Computed values

When the (111)[1-10] STGB in β-Sn is calculated with r2SCAN meta-GGA (remark: this method missed its lab check; r2SCAN puts another bulk phase lower), the grain boundary energy is 0.254 J/m² and the excess volume per area is 0.18 Å.
When the (-1 1 0)/(0 0 -1) asymmetric [110] tilt boundary with a misorientation of 90.0° in CsCl-structured RuAl is calculated with LAK + Landauer transport (remark: the same calculation in r2SCAN missed its lab check on pure metals' clean boundaries; without spin, though a magnetic state lies lower), the specific resistance is 2.00 fΩ m², the mean electron reflection probability (incident from the (-1 1 0) grain) is 73.3 %, the mean electron reflection probability (incident from the (0 0 -1) grain) is 71.2 % and the Landauer conductance per area is 0.3606 ×10¹⁵ S/m².